DFT results

BaSrTi2O6 (Fm-3m), +1.6% uniaxial strain along [001] / rigid-ion Morse (force field) / volume per atom: 13 Å³/atom
Rb2S3 (#36), biaxial ε∥ = -1%, (100) plane / DFT-LDA (remark: doubtful: the differences between the cells may be largely numerical noise or rounding) / effective mass of electrons: 0.61 mₑ
In2PSb (#156), biaxial ε∥ = +0.5%, (11-20) plane / DFT (PBEsol) / relative change in the (11-20) interplanar spacing: -0.397 %
B3AlP3Sb (#38) / DFT (PBE) / transverse elastic wave velocity in the polycrystal: 3.958 km s⁻¹ / ΘD (elastic): 527.6 K
In9Al2GaTe3Se9 (#157), biaxial ε∥ = -1%, (0001) plane / PBE+D3(BJ) / effective mass of electrons: 0.11 mₑ
NbZrO4 (#115) / DFT (PBE) / average DOS within approximately ±0.2 eV of the Fermi level: 0.646 states/eV per atom
ZrTiGe2 (#166) / PET-OMAD-S (machine-learned potential) / volume per atom: 18 Å³/atom
WMoSe4, two-dimensional crystal, biaxial strain ε∥ = -0.8% / GFN1-xTB (tight binding) / hole effective mass (harmonic mean over directions): 0.973 mₑ / strain energy per atom: 1.396 meV atom⁻¹ / mean in-plane 2D stress (positive = tensile): -0.897 N/m
ZrTiSn2S8 (#12), biaxial ε∥ = -1.2%, (001) plane / r2SCAN meta-GGA / calculated min. direct gap: 0.549 eV
InGaSe3 (#12) / DFT (PBEsol) / formation energy: -0.4 eV per atom
Mo4Te7S (Cm) / HSE06@PBE / calculated Eg: 1.0 eV
WS2 (#194), -1% uniaxial deformation along [11-20] / PBE+D3(BJ) / min. optical phonon freq. at Γ (imag. as negative): 29.26 cm^-1
Nb3Mo3Al2 (R32), -2% biaxial strain in the (0001) plane / DFT (PBEsol) / unit-cell edge length a: 6.980 Å / unit-cell parameter c: 8.857 Å / volumetric mass density: 8.273 g/cm³ / mean nearest-neighbour distance: 2.563 Å / minimum first-shell distance around Mo: 2.498 Å / distance from Mo to its farthest first-shell neighbor: 3.127 Å
Ti2Si3C5 (P3m1), -1% uniaxial strain along [0001] / PET-OMat-S (machine-learned potential) / volume per atom: 12 Å³/atom
FeCo9 (#187), +4.5% uniaxial deformation along [1-100] / DFT (PBE) / volume per atom: 11 Å³/atom
Pb3SnTe4 (#123) / DFT (PBEsol) / unit-cell edge length a: 4.527 Å / unit-cell parameter c: 12.84 Å / volumetric mass density: 7.892 g/cm³ / mean nearest-neighbour distance: 3.188 Å